Computed values

compound & symmetry & case & method & remark & energy relative to the Amm2 order with 60% unlike pairs [meV/atom] \\
\hline
Ru$_{5}$Co$_{3}$Ni$_{2}$ & Amm2, No. 38 & Amm2 atomic arrangement with 30% mixed pairs & DFT (PBEsol) & doubtful & 4.882 \\